Formula	Symmetry	System	Functional	Remark	Result
InBN2	Cm	-	r2SCAN meta-GGA	-	mass density 5.619 g cm⁻³; average distance from each atom to its closest neighbor 1.650 angstrom; unit-cell parameter a 12.98 angstrom; b-axis lattice constant 2.777 angstrom; unit cell dimension c 5.312 angstrom; angle β between the conventional lattice vectors a and c 108.5 deg
(110) InBi surface	F-43m	11.8 Å thick film	DFT (PBEsol)	-	average distance from each atom to its closest neighbor 2.891 angstrom; slab thickness between the outermost nuclei 10.06 angstrom; shortest interatomic contact 2.872 angstrom
Ti2C	Fd-3m	point defect C_i^{×}, 24-atom supercell	PW91	-	density of states within about 0.4 eV of the Fermi energy 0.530 states/eV per atom
(010) monoclinic Ga2S3 surface	Cc	9.5 Å thick film	DFT-LDA	-	average distance from each atom to its closest neighbor 2.230 angstrom; slab thickness between the outermost nuclei 9.314 angstrom; shortest interatomic contact 2.160 angstrom
YNbSe4	P2/m	atomically thin sheet, 1L	optB88-vdW	-	density of states within about 0.2 eV of the Fermi energy 0.158 states/eV per atom
VO2	-	(100)-oriented film, around 9 Å in thickness	PBE+U	-	work function φ 6.07 eV
Sc3Al2N5	C2/m	(100) surface, 8.8 Å film	DFT (PBE)	-	E_vac − E_CBM 4.75 eV
Pd3Cu	I4/mmm	neutral Cu vacancy, 32-atom cell	DFT (PBEsol)	doubtful	density of states within about 0.4 eV of the Fermi energy 1.097 states/eV per atom
(100) LaAgAl3 surface	I4mm	8.7 Å thick film	DFT (PBE)	-	average distance from each atom to its closest neighbor 2.756 angstrom; slab thickness between the outermost nuclei 6.814 angstrom; shortest interatomic contact 2.534 angstrom
(11-20) InGaSe3 surface	R3c	3.4 Å thick film	DFT (PBE)	-	surface energy σ 0.30 J m⁻²
PtNiGeSi	Pmn21	(100) surface, 3.5 Å film	DFT (PBEsol)	-	average distance from each atom to its closest neighbor 2.362 angstrom; slab thickness between the outermost nuclei 2.928 angstrom; shortest interatomic contact 2.322 angstrom
β-CoAl	-	point defect V_Al^{×}, aluminum-rich, 32 atoms/cell	MACE-MPA-0 (machine-learned potential)	-	defect formation energy 3.26 eV